DFT results

compound; space group; method; remark; total magnetic moment per atom [Bohr magnetons per atom]
GaZn₃; P6₃/mmc, no. 194; r2SCAN; -; 0.00
Al₃Ga₈Ca₁₂SbSi₁₂N₃₆; P1, no. 1; r2SCAN; -; 0.00
Lu₂Ca₂LiNaSi₂O₈F₄; P2₁, no. 4; r2SCAN; -; 0.00
La2Ru2Sn; C2/c; r2SCAN; -; 0.00
NbTa₁₀MnCa₈Tl₄O₃₉; P1, no. 1; r2SCAN+U; the magnetic order is undecided; 0.06
LiTeOF5; P-1; r2SCAN; -; 0.00
Sr₄NaSiS₄; Pban, no. 50; r2SCAN; -; 0.00
MgCaGe; Pnma, no. 62; r2SCAN; -; 0.00
GeSe₂ (germanium diselenide); Fdd2, no. 43; r2SCAN+rVV10; -; 0.00
BeCuTe₂; R3m, no. 160; optB86b-vdW; -; 0.00
Sn₁₀Ga₃Zn₃Ni₈; R3m, no. 160; r2SCAN; -; 0.00
Ta4Ni7Al4; P-43m; r2SCAN; -; 0.00
IrRhBi₂Ba₄O₁₀; P1̄, no. 2; r2SCAN; -; 0.00
Ti3W3C5N; P63mc; r2SCAN; -; 0.00
BiY₂N; P4/nmm, no. 129; r2SCAN; -; 0.00
MgSb2; Immm; r2SCAN+rVV10; -; 0.00